Calculated properties

compound & case & functional & remark & result \\
\hline
clean (111) facet of Cu & reaction BuCN → C5H8N* + H* (by C-H scission; BuCN = pentanenitrile), supercell area of 0.88 nm² & r2SCAN+rVV10 & not checked against measurements & reaction energy from the separated reactants to the adsorbed products -0.31 eV \\
gas-phase reaction TaF4(SH) → TaF4 + SH & - & a collision-limit estimate on ωB97M-V//PBE0-D3(BJ) & not checked against measurements & log10 k_∞ (s⁻¹), upper bound, 200 °C -17.9; log10 k_∞ (s⁻¹), upper bound, 300 °C -11.7; log10 k_∞ (s⁻¹), upper bound, 400 °C -7.4 \\
gas-phase reaction RuCp2 + SiH(NH2)3 → RuHCp + Si(NH2)3(cyclo[CHCHCHCHCH]) & second reactant: a molecular model of a hydride on nitride; surface modeled: silicon nitride & r2SCAN-D4//ωB97X-D3(BJ) & not checked against measurements & enthalpy of reaction at 298 K 339.3 kJ/mol \\
loss of Cl⁻ from RhCl(CO) on gas-phase electron attachment to leave neutral Rh(CO) & - & ωB97M-V//ωB97X-D3(BJ) & not checked against measurements; a ground state's spin is unsure & reaction threshold energy from thermochemistry at 0 K -0.30 eV \\